At the r2SCAN meta-GGA level, tetragonal NbVMn2 (P4/mmm) shows a main component V_zz of the EFG tensor at Nb of -0.43 ×10²¹ V/m², an EFG asymmetry parameter η at the Nb site of 0.00, a Nb quadrupolar coupling magnitude of 3.31 MHz, a highest nuclear quadrupole resonance frequency of niobium of 0.552 MHz, a main component V_zz of the EFG tensor at V of -0.94 ×10²¹ V/m² and an EFG asymmetry parameter η at the V site of 0.00.
At the r2SCAN meta-GGA level, Y2FeSn2 (C2/m) shows an average QTAIM charge of Y of 1.56 e, an average QTAIM charge of Fe of -0.38 e and an average QTAIM charge of Sn of -1.37 e.